Simulation summary

formula & system & functional & mean length of its Hf-O bonds to the surface before the kick [angstrom] & mean length of its Hf-F bonds to the surface before the kick [angstrom] & length of the F-Hf bond anchoring it to the surface prior to recoil [angstrom] & d(Hf-F) within the group, prior to the kick [angstrom] & net charge of the group from Bader analysis before the impulse [e] & Bader charge on the kicked Hf atom before the kick [e] \\
\hline
monoclinic HfO2(-111) after fluorination to a coverage of 18.3 F/nm² & recoil ejection of HfF from the surface, Hf at z_top − 2.23 Å (z_top = highest atom), HfF kicked as one unit along the outward normal with its shared ligands, bonded to the surface via 3 Hf-O, 3 Hf-F and 1 F-Hf, A = 1.31 nm², T = 0 K & DFT (r2SCAN) & 2.06 & 2.17 & 2.37 & 1.99 & 1.98 & 2.68 \\